Simulation summary

ordered In0.75Ga0.25P0.75Sb0.25 [Amm2], neutral P vacancy (next to 1 Ga and 3 In), 32-atom cell, μi = μi(pure element) by PBEsol => ΔEf 2.3 eV
BiSc4Se2 [P2_1/m], neutral Bi vacancy, 28-atom cell, μi = μi(pure element) by HSE06 (remark: doubtful: it includes the strain energy of another functional's geometry) => ΔEf 3.1 eV
Ba2Cu2BiS5 [C2/m], (010) surface, 4.0 Å film by EV93 => mean density of states in a window of roughly ±0.2 eV centred on EF 0.529 states/eV per atom
rock-salt AlP [Fm-3m] by LDA => calculated Eg 0.0 eV; vs lab value: AlP (F-43m): band gap 2.45 eV (300 K)
niobium(IV) selenide (NbSe2) [P6_3/mmc], substitutional Re on the Nb site (site 1 of 2), sublattice concentration 1/12 by r2SCAN+D3(BJ) => lattice parameter a 3.463 angstrom, c 25.12 angstrom, volume change per atom 0.218 %
In2O6VZn [P1], neutral vanadium-on-In antisite defect (site 1 of 2), 30-atom cell, μi = μi(pure element) by r2SCAN => ΔEf -2.0 eV
Ba4SrZn5 [P4/mmm], (110) surface, 11.2 Å film by PBEsol => work function Φ 2.6 eV
CoCuPt [P4mm] by r2SCAN => mean density of states in a window of roughly ±0.2 eV centred on EF 0.639 states/eV per atom, spin polarization near the Fermi level -46.90 %, maximum spin magnetic moment on a single atom 2.099 μ_B
Hg2MgSSe2 [Cmc2_1] by PBEsol => average volume per atom 27 Å^3/atom
Cu12NiPt3 [Im-3m] by EAM (force field) => average volume per atom 12 Å^3/atom
Ti [P6/mmm], (10-11) surface, 6.8 Å film by r2SCAN => average nearest-neighbor distance 2.659 angstrom, film thickness t from the outermost nuclear positions 5.342 angstrom, shortest interatomic contact 2.629 angstrom
AgAl2Cu3 [P3m1], neutral Ag vacancy, 54 atoms/cell by r2SCAN+SOC => mean density of states in a window of roughly ±0.4 eV centred on EF 0.286 states/eV per atom
AgCa3Mg2 [P4/mmm], (110) facet, film 7.9 angstroms in thickness by r2SCAN => work function Φ 2.9 eV
Ag2Pt3 [P1], neutral Pt vacancy (site 2 of 6), platinum-rich, 30 atoms/cell by r2SCAN => ΔEf 1.2 eV
ordered Mg0.125Zn0.875O [Cm], neutral Zn vacancy (site 1 of 5), 32 atoms/cell by r2SCAN => total spin moment ms of the cell 1.981 μ_B, maximum spin magnetic moment on a single atom 0.369 μ_B
Y3Ag2Si4 [C2/m] by LDA (remark: doubtful: it includes the strain energy of another functional's geometry) => ΔHf -0.7 eV per atom